formula & symmetry & case & theory & result \\
\hline
Mo3 N1 Pd2 & P4$_1$32 & carbon-on-nitrogen substitution, 1-in-4 replacement & vdW-DF3-opt1 & DOS within ~0.4 eV of E$_F$ 0.601 states/eV per atom \\
Al1 Ga1 Hg1 Se2 Te2 & P1 & - & HSE06 & V/N 29.6 Å³/atom \\